First-principles data

AlN(0001) surface with three F atoms per four surface Al atoms, surface Al atom (bonded to F and 3 N; 1.7 Å below the adsorbate-free surface's top heavy atom; one of 2 alike) beside intact adsorbed TiCl4, adsorbed at an areal density of 1.00/nm²
functional: r2SCAN ΔSCF on r2SCAN+rVV10 geometries
remark: its lab check passed, but had no case like this; the slab has an unscreened polarization field; a bond of the surface opens
final-state contribution to the Al 2p3/2 core-level shift relative to the substrate peak: 0.38 eV

hydroxylated w-ZnO(0001) with a bridging OH coverage of 5.6 nm⁻², surface Zn atom (bonded to 3 O, and to Zn of the adsorbate; 1.4 Å below the adsorbate-free surface's top heavy atom) beside intact adsorbed ZnEt2, adsorbed at an areal density of 0.92/nm²
functional: HSE06 ΔSCF on r2SCAN+rVV10 geometries
remark: its lab check passed, but had no case like this; the slab has an unscreened polarization field; the slab's own field lowers the top's lines by roughly 0.2 eV against the substrate's; its calibration, in a metal, may not carry over; at best metastable, as a reacted form is lower; a bond of the surface opens
binding energy Eb of the zinc 2p3/2 level with respect to the vacuum level of the surface without adsorbates (calibrated to one measured line): 1024.68 eV

magnesia (MgO), H–Ti complex (H_i–Ti_Mg), most favourable atomic arrangement for each defect charge
functional: DD-r2SCAN
remark: not checked against measurements
(0/1-) level relative to the valence band maximum: 6.64 eV
shift per unit pressure of the (0/-1) defect level measured from the valence band edge, ET − EV: 30 meV/GPa
linear pressure coefficient of E_CBM − ε(0/-1): 34 meV/GPa

platinum (Pt), diffusion of the Sn_Pt-V_Pt complex, path: the lowest for long-range travel
functional: DFT (PBEsol)
remark: this method missed its lab check
lowest principal component of the activation elastic dipole tensor, transition state minus the orientation average of the ground state (positive if the crystal expands): -1.3 eV
middle eigenvalue of ΔP = P_saddle − ⟨P_ground state⟩, with ⟨ ⟩ the average over orientations (positive for lattice expansion): 3.2 eV
largest principal value of the saddle-point elastic dipole tensor relative to the orientationally averaged ground-state dipole tensor (positive for lattice expansion): 11.7 eV

Ga3AlP4 [P-43m], W on Al's site, an ordered alloy, in the growth that favours it most, with chemical potentials relative to the elements of 0 eV for W and -0.65 eV for Al
functional: r2SCAN with HSE06 band edges
remark: not checked against measurements
E_form at the VBM (q = +3): 2.19 eV
E_form at the VBM (q = +2): 1.78 eV
E_form at the VBM (q = +1): 1.71 eV
E_form at the VBM (q = 0): 2.89 eV
E_form at the VBM (q = -1): 4.50 eV
E_form at the VBM (q = -2): 7.09 eV

hydrogen interstitial (H_i) in a-In-Ga-Zn-O with In:Ga:Zn = 1:2:1, 171-atom cell, configuration 1
functional: HSE06 (relaxed in HSE06) + transition-state theory with r2SCAN prefactors
remark: a learned potential made the glass; the activation energy is too high, to judge by measurements
base-10 logarithm of the defect diffusivity in cm²/s at 100 °C in the +1 charge state: -18.6
base-10 logarithm of the defect diffusivity in cm²/s at 200 °C in the +1 charge state: -14.8

diamond (carbon), H–Mg complex (H_i–Mg_C), most favourable atomic arrangement for each defect charge
functional: HSE06 hybrid DFT
remark: the spin is unsure
E_f(strained) − E_f(unstrained) for q = +1 at EF = E_VBM, hydrostatic ΔV/V0 = -1.5%: 576 meV
E_f(strained) − E_f(unstrained) for q = +1 at EF = E_VBM, hydrostatic ΔV/V0 = +1.5%: -566 meV
ΔEf at +2% biaxial strain in the (001) plane, lowest-energy defect orientation, q = +1, EF = E_VBM: -1112 meV
ΔE_form (-1% strain, uniaxial stress ∥ [110], q = +1, EF at VBM, most stable orientation): 338 meV
ΔE_form (+1% strain, uniaxial stress ∥ [110], q = +1, EF at VBM, most stable orientation): -306 meV

tetragonal germania, Sb diffusing interstitially, path: the lowest for long-range travel, charge +3
functional: r2SCAN meta-GGA
remark: not checked against measurements
diffusion barrier: 2.81 eV

MoO2F2* on O-precovered Mo(110), 10.7 O nm⁻², cell cross-section 1.12 nm^2
functional: RPBE//rev-vdW-DF2
remark: the same calculation in rev-vdW-DF2 missed its lab check on clean surfaces; the layer rearranges into a higher form than its reference, and a lower one may exist; the layer has a lower arrangement that the search missed
adsorption energy, with more negative values meaning stronger binding: -0.78 eV

La-substituted m-phase ZrO2 (P21/c) with a La cation fraction of 6.25% and a compensating O-vacancy fraction of 1.56%, εxx = εyy = -2% referred to the polar phase's (001) plane, this phase's own lowest-energy orientation, one SQS realization, Zr30La2O63
functional: HSE06 on r2SCAN+rVV10 geometries
remark: not checked against measurements
highest occupied energy level vs. that of the ferroelectric Pca2_1 film, aligned on the anions: -0.06 eV
anion-aligned conduction band edge, with the polar Pca21 film's conduction band edge as zero: 0.00 eV

low-cristobalite SiO2(101) carrying 4.9 single silanol (≡Si–OH) sites per nm², etch step (*NH)Si(CH3)3 + HF(g) + H2O(g) → *NH2 + H2O(g) + SiF(CH3)3(g) (HF breaking the last Si-N back bond, with H2O as the proton's relay), supercell cross-section 1.63 nm²
functional: r2SCAN+rVV10
remark: not checked against measurements
E(separated products) − E(separated reactants): -0.50 eV
ΔE_rxn (separated reactants → separated products, best site found): -0.73 eV
relative energy of the adsorbed product state (separated reactants = 0): -1.74 eV

amorphous multicomponent oxide with In, Ga and Zn cations in a mole ratio of 2:3:1, O atom (bonded to 3 Ga at 1.91 to 1.96 Å), defect-free quenched configuration #4
functional: r2SCAN with semicore states
remark: such values missed their lab check; a learned potential made the glass; the sign means little, as η is near 1
¹⁷O quadrupole coupling C_Q (eQV_zz/h): 4.18 MHz